Simulation summary

Q: What does LAK on r2SCAN geometries give for an In atom (bonded to 5 O; to 6 O without the defect; 2.78 Å from the defect) at an O vacancy with one H 6.8 Å away (charge +1; as H on metal; the missing O was bonded to 2 In, 1 Ga and 1 Zn; the metals nearest to the vacant site are Zn at 1.9 Å, In at 1.9 Å, Ga at 2.3 Å, In at 2.5 Å and In at 3.4 Å) in a-InGaZnO (In:Ga:Zn = 3:2:1) (remark: such values missed their lab check, which had only other elements; a learned potential made the glass; includes a lasting rearrangement of the glass)?
A: The quadrupole coupling C_Q of ¹¹⁵In is 261 MHz.

Q: What does r2SCAN give for an In atom (bonded to 5 O and 1 H; to 5 O without the defect; 1.92 Å from the defect) at interstitial H (charge -1; as H on metal; nearest metals In at 1.8 Å, In at 1.9 Å, Zn at 2.9 Å, In at 3.0 Å and In at 3.2 Å) in amorphous In-Zn oxide (In:Zn = 2:1) (remark: such values missed their lab check, which had only other elements; a learned potential made the glass; usually not the lowest form at this charge)?
A: The quadrupole coupling C_Q of ¹¹⁵In is -119 MHz and the field-gradient asymmetry η is 0.63.

Q: What does HSE06 on r2SCAN geometries give for an In atom (bonded to 6 O at 2.13 to 2.32 Å) in non-crystalline In-Ga oxide of metal composition In:Ga = 2:1 (undefected host, quenched structure no. 5) (remark: such values missed their lab check, which had only other elements; a learned potential made the glass)?
A: The quadrupole coupling C_Q of ¹¹⁵In is 281 MHz.

Q: What does HSE06 on r2SCAN geometries give for an In atom (bonded to 5 O at 2.07 to 2.32 Å) in amorphous-phase In2O3 (undefected host, quenched structure no. 5) (remark: such values missed their lab check, which had only other elements; a learned potential made the glass; the sign means little, as η is near 1)?
A: The quadrupole coupling C_Q of ¹¹⁵In is 103 MHz.